We ran vdW-DF3-opt1 on the monoclinic SnPd6Mg5 (001) surface in P2/m (19.9 Å film) and found that its density of states N(E) averaged over approximately EF ± 0.2 eV is 0.416 states/eV per atom.
We ran DFT (PBEsol) on the hexagonal Ag2Ba (11-20) surface in P6/mmm (7.2 Å film) and found that its density of states N(E) averaged over approximately EF ± 0.2 eV is 0.381 states/eV per atom.
When the tetragonal Ga2Ti2Hf (100) surface in P4/mbm (3.6 Å film) is calculated with r²SCAN+SOC, the density of states N(E) averaged over approximately EF ± 0.2 eV is 1.332 states/eV per atom.
We ran r2SCAN meta-GGA on the tetragonal Au3V2 (110) surface in P4/nmm (7.0 Å film) (remark: not the ground state; doubtful: the cells may be in different spin or electronic states, so their differences needn't come from the stated change) and found that its density of states N(E) averaged over approximately EF ± 0.2 eV is 0.532 states/eV per atom and its spin polarization ratio near the Fermi energy is 18.16 %.
When the (100) surface of BaAu in Pnma (8.3 Å film) is calculated with r2SCAN meta-GGA, the density of states N(E) averaged over approximately EF ± 0.2 eV is 0.771 states/eV per atom.
When the orthorhombic GaRh6Sc5 (001) surface in Immm (13.3 Å film) is calculated with r2SCAN meta-GGA, the density of states N(E) averaged over approximately EF ± 0.2 eV is 0.571 states/eV per atom.
When Nb4Mo3Cr in P4/mmm is calculated with PBEsol+SOC, the density of states N(E) averaged over approximately EF ± 0.2 eV is 0.701 states/eV per atom.
When Ti5Cu in Cmmm is calculated with r2SCAN meta-GGA, the density of states N(E) averaged over approximately EF ± 0.2 eV is 1.362 states/eV per atom.
We ran HSE06 hybrid DFT on the tetragonal Zn4ScLa3 (110) surface in P4/mmm (4.9 Å film) and found that its density of states N(E) averaged over approximately EF ± 0.2 eV is 0.748 states/eV per atom.
When a slab cut parallel to the (100) plane of Sn3ScMg2 (about 9 Å thick ({110} on the underlying tetragonal axes), with Cd for the outermost Mg) is calculated with HISS (remark: doubtful), the density of states N(E) averaged over approximately EF ± 0.2 eV is 0.493 states/eV per atom.
We ran DFT-LDA on the rhombohedral MnAgSe2 (11-20) surface in R3m (7.3 Å film) (remark: not the ground state) and found that its density of states N(E) averaged over approximately EF ± 0.2 eV is 0.401 states/eV per atom, its spin polarization ratio near the Fermi energy is 40.47 % and its maximum local spin moment is 3.631 μB.
When the (110) surface of Ti2Ga3 in P4/m (13.2 Å film) is calculated with BEEF-vdW, the density of states N(E) averaged over approximately EF ± 0.2 eV is 0.762 states/eV per atom.